When a (100)-oriented ordered PtSn0.5Si0.5 surface in Pmn2_1, #31 (3.6 Å slab) is calculated with DFT-r2SCAN, the vacuum work function is 4.40 eV.

We ran DFT-PBEsol on a (100)-oriented beta-lithium gallate surface (13.5 Å slab) and found that its specific surface energy is 1.37 J/m2.